Within PBEsol ΔSCF on r2SCAN+rVV10 geometries, an F atom (bonded to Si, and to Hf of the surface) of intact adsorbed SiMe3F on hydroxylated monoclinic HfO2(-111), with 2.3 terminal OH and 2.3 bridging OH per nm² (coverage 0.76 per nm²) (remark: its lab check passed, but had no case like this; at best metastable, as a reacted form is lower) is found to have a F 1s binding energy (referenced to the vacuum level of the adsorbate-free surface, calibrated to one measured line) of 692.10 eV.